Computed values

Task: estimate the PBEsol result for the (001) monoclinic Mg₂YGa₄ surface (C2/c) (11.5 Å thick film).
Answer: average nearest-neighbor distance 2.633 Å, slab thickness between the outermost nuclei 10.84 Å and minimum atomic pair distance r_min 2.454 Å

Q: What does HSE06+D3 give for a 2D sheet of monoclinic Ga₂TeS (C2/m) (1 layer thick)?
A: The average nearest-neighbor distance is 2.422 Å, the vertical distance between the top and bottom atoms is 5.199 Å, the a is 3.854 Å and the cell length b is 6.601 Å.